{"formula": "Y/Ta co-substituted Pca2₁ HfO2 (Y on 12.5% of cation sites, Ta on 12.5% of cation sites)", "case": "zero stress, single Hf24Y4Ta4O64 SQS, single domain, axis 1 ∥ long axis, axis 3 ∥ P (fluorite reference)", "xc": "PBEsol", "remark": "not checked against measurements", "stiffness tensor element c44 [GPa]": 86, "stiffness tensor element c55 [GPa]": 84, "stiffness tensor element c66 [GPa]": 125}
{"formula": "polar orthorhombic (Pca21) ZrO2 with La on 3.12% of the cation sites and Cl on 1.56% of the anion sites", "case": "stress-free, one quasi-random Zr31LaO63Cl cell, single domain, axis 1 the long one and 3 along the polarization as counted from fluorite", "xc": "r2SCAN", "remark": "not checked against measurements", "stiffness tensor element c44 [GPa]": 83, "stiffness tensor element c55 [GPa]": 77, "stiffness tensor element c66 [GPa]": 111}
{"formula": "polar orthorhombic (Pca21) HfO2 with In on 3.12% of the cation sites and Ta on 3.12% of the cation sites", "case": "stress-free, one quasi-random Hf30InTaO64 cell, single domain, axis 1 the long one and 3 along the polarization as counted from fluorite", "xc": "HSE06", "remark": "not checked against measurements", "stiffness tensor element c44 [GPa]": 98, "stiffness tensor element c55 [GPa]": 89, "stiffness tensor element c66 [GPa]": 133}
{"formula": "HfO2 in the polar orthorhombic phase (space group Pca2_1, No. 29) with uncompensated V_O on 3.12% of O sites", "case": "-2% biaxially strained single-domain (111) film, Hf32O62 cell, axes 1 and 3 along the long axis and the fluorite-referenced polarization, respectively", "xc": "PBEsol", "remark": "not checked against measurements", "stiffness tensor element c44 [GPa]": 94, "stiffness tensor element c55 [GPa]": 102, "stiffness tensor element c66 [GPa]": 143}